With PBEsol on HSE06 geometries, we obtain for a silicon monovacancy adjacent to oxygen at an interstitial site (V_{Si}–O_{i}) in 4H-silicon carbide [P63mc] (4H polytype, charge -1, spin 1/2, on the hexagonal site of Si, about Cs symmetry, nucleus: C with 3 Si at 1.82 to 1.84 Å, with the most spin) an isotropic ¹³C hyperfine coupling a of 89.8 MHz, an axial ¹³C hyperfine coupling b (A∥ = a + 2b) of 48.7 MHz and a net spin on the atom (in its Voronoi cell) of 0.536 electrons. With HSE06, we obtain for substitutional copper (Cu_{C}) in carbon [Fd-3m] (charge -2, spin 1/2, about Cs symmetry, nucleus: C with 4 C at 1.53 to 1.55 Å, 3.96 Å from the atom with the most spin, mean of 2 alike) an isotropic ¹³C hyperfine coupling a of 24.3 MHz, an axial ¹³C hyperfine coupling b (A∥ = a + 2b) of 2.74 MHz, a net spin on the atom (in its Voronoi cell) of 0.022 electrons, a net s spin on the atom (in its PAW sphere) of 0.004 electrons and a net p spin on the atom (in its PAW sphere) of 0.013 electrons.